[DFT (PBEsol)] TiCoNiZn in F-43m, #216, Pd(Co) center, 1 out of 8 (remark: doubtful): total spin moment ms of the cell = 0.928 μB, maximum site-projected spin moment = 0.123 μB
[DFT (r2SCAN)] Ir2Si(1 0 0) slab in Pnma, #62, thickness t = 7.9 Å: surface energy σ = 2.51 J/m2
[HSE12s] Pd2Au3Sn2(0 1 0) slab in C2/m, #12, thickness t = 7.0 Å: workfunction = 4.34 eV
[DFT (r2SCAN)] HfNbN2 in Pbcm, #57: cell volume per atom = 11.1 Å3/atom
[DFT (r2SCAN)] Ca6SeTe5 in C2/m, #12: harmonic average of the effective mass of holes over crystal directions = 0.366 m_e
[DFT (r2SCAN)] SrFeO2Cl(1 0 0) slab in C2/m, #12, thickness t = 9.5 Å (remark: not the ground state): surface energy σ = 0.72 J/m2
[hybrid DFT (HSE06)] MgRuCoGe(1 1 0) slab in F-43m, #216, thickness t = 18.8 Å: workfunction = 4.13 eV
[hybrid DFT (HSE06)] Mn2SCl2 in C2/m: calculated largest spacing between adjacent energy levels near the Fermi level = 3.828 eV, calculated electronic gap between occupied and empty levels = 3.828 eV, maximum site-projected spin moment = 4.541 μB
[DFT (r2SCAN)] IrIn3(1 0 0) slab in Pnma, #62, thickness t = 11.2 Å: workfunction = 4.36 eV
[r2SCAN+rVV10] NiV2O6 in C2/c: maximum site-projected spin moment = 1.682 μB
[DFT (r2SCAN)] Hf2Zr5TiC4N4 in C2/m: average distance from Ti to its 6 nearest neighbors = 2.226 angstrom, average distance from Zr to its 6 nearest neighbors = 2.306 angstrom
[rVV10] Ta2NbWS8 in P-6m2, #187, neutral V(S) center (site 3 of 4), supercell size: 36 atoms, reference: pure elements: energy of formation = 2.90 eV
[DFT (r2SCAN)] TaNb4Cu4Si4 in I4/m, #87: lattice constant a = 10.16 angstrom, lattice constant c = 3.594 angstrom
[hybrid DFT (HSE06)] B-niobia, Ni(Nb) center, 1 out of 8: ΔE_sub = 10.33 eV
[optB88-vdW] GaAl7Sb8 in P1, #1: calculated largest spacing between adjacent energy levels near the Fermi level = 1.077 eV, calculated electronic gap between occupied and empty levels = 1.077 eV
[r2SCAN+D4] CuInBrI3 in P1, #1, Se(I) center (site 3 of 3), 1 out of 15: total spin moment ms of the cell = 1 μB, maximum site-projected spin moment = 0.329 μB